| Compound | Case | Theory | Remark | Result |
|---|---|---|---|---|
| c-boron nitride | point defect B<sub>N</sub>, net spin 1 μB at charge +1 and 2 μB at charge 0 | HSE06 + one-dimensional multiphonon theory | the spin is unsure; from an extrapolated curve; other routes probably dominate; such values missed their lab check badly, and real capture can be far faster | direct multiphonon capture cross-section at 300 K (electron capture at charge +1) 9.1e-24 cm²; direct multiphonon capture cross-section at 150 K (electron capture at charge +1) 1e-23 cm²; direct multiphonon capture cross-section at 450 K (electron capture at charge +1) 2.2e-23 cm²; direct multiphonon capture coefficient at 300 K (electron capture at charge +1) 1.7e-16 cm³/s; activation energy of the capture cross-section near 300 K (electron capture at charge +1) 0.03 eV |
| reaction Cu(iPr-amd)* → Cu(CH3CH(CH2)NC(CH3)NCH(CH3)CH3)* + H* on Al-terminated θ-CuAl2(001) precovered with 2.7 CH3CH(CH2)CH3 per nm² | 1.83 nm² cell, iPr-amd: N,N'-diisopropylacetamidinate | harmonic transition-state theory on r²SCAN+rVV10//rev-vdW-DF2 | the same calculation in rev-vdW-DF2 missed its lab check on clean surfaces' barriers; the surface itself rearranges; the layer rearranges into a lower form than its reference; counts from the reactant's rearranged layer; the search may have missed a lower arrangement of the layer; may be too fast, as any rise to the separated fragments isn't counted | log10 of the forward rate constant in s⁻¹ (200 °C) -4.9; log10 of the forward rate constant in s⁻¹ (300 °C) -1.9; log10 of the forward rate constant in s⁻¹ (400 °C) 0.3 |
| anatase titanium dioxide | F<sub>O</sub>-Y<sub>Ti</sub> associate, charge +1, spin 1/2, about C2v symmetry, nucleus: O with 3 Ti at 1.92 to 1.99 Å, 2.69 Å from the atom with the most spin, mean of 4 alike | HSE06 | a lower, rearranged state exists | principal ¹⁷O hyperfine value (smallest in size) -3.21 MHz; principal ¹⁷O hyperfine value (middle in size) -3.33 MHz; principal ¹⁷O hyperfine value (largest in size) -22.1 MHz; core-polarization part of the isotropic ¹⁷O hyperfine coupling 5.13 MHz |
| intermediate in the aqueous cleavage of the Si-N bond of Si(OH)3-N(SiH3)2 (a cluster model of silicon nitride) by water (helped by acetic acid) | 3 further explicit waters, etchant at 1 mol/L, associative path; at this point: adduct | ωB97M-V/SMD//B3LYP-D4 | - | Si-N Wiberg bond order (bond to the leaving group) 0.39; intrinsic atomic orbital charge on the central Si 1.85 e; intrinsic atomic orbital charge on the leaving N -1.10 e |